DFT results

r2SCAN+rVV10 run on one adsorbed Cu atom at an A-type step (square microfacet) of Cu(111) with an alternating Cu–Co step edge (remark: the added element's arrangement is assumed) finished: energy at the step's foot relative to the terrace = -0.694 eV